hydroxylated hexagonal La2O3(0001) surface at a coverage of 10.0 OH nm⁻², surface O atom (bonded to 2 La, and to Si of the adsorbate; accepting an H bond from O; level with the adsorbate-free surface's top heavy atom) beside the adsorbed product of the step O-H* + SiH3(NiPr2) → O-SiH3* + HNiPr2, coverage = 0.83/nm2 / r²SCAN+rVV10 (remark: one of several forms of this termination; the surface is metastable, as it has a lower form; the product may have lower forms) / minimum O–La bond length 2.54 Å / maximum O–La bond length 2.55 Å / length of the O-Si bond to the adsorbed species 1.60 Å / r(H···A) as hydrogen-bond acceptor from O–H 2.25 Å